First-principles data

formula  system  method  remark  result
α-cristobalite SiO2(101) terminated by 4.9 non-geminal single silanol groups per nm²  reaction O-Si(OEt)3* → O-SiH(OEt)2* + MeCH=O (β-hydride elimination; following O-H* + Si(OEt)4 → O-Si(OEt)3* + EtOH; the grafted Si is bonded to one O of the surface), 1.63 nm² cell  transition-state theory on r2SCAN+rVV10  not checked against measurements  log10(k/s⁻¹) at 100 °C -28.4; log10(k/s⁻¹) at 200 °C -19.7; log10(k/s⁻¹) at 300 °C -14.0; log10(k/s⁻¹) at 400 °C -9.9
reaction Si2H6* → 2 SiH3* on Ni/Si-terminated NiSi(111) precovered with 0.6 iPr-dad per nm²  1.54 nm² cell, iPr-dad: 1,4-diisopropyl-1,4-diazabutadiene  rev-vdW-DF2  this method missed its lab check on clean surfaces' barriers; an adsorbed state may be short-lived  activation energy from the adsorbed reactant 0.47 eV